First-principles data

Ta-W-Mo compound Ta3W2Mo (space group P2/m, monoclinic); WC; density of electronic states g(E) within roughly 0.2 eV on either side of the Fermi level: 0.716 states/eV per atom
SrZn2AlSi (strontium zinc aluminum silicide) (space group C2, monoclinic); HSE06; density of electronic states g(E) within roughly 0.4 eV on either side of the Fermi level: 0.192 states/eV per atom